trigonal Si₃As₄ (P31c, No. 159) was studied in r2SCAN, where its volume equals 23.3 Å³/atom.
orthorhombic Pb₂TiHfO₆ (Pmm2, No. 25) was studied in PBE, where its formation energy equals -2.40 eV/atom.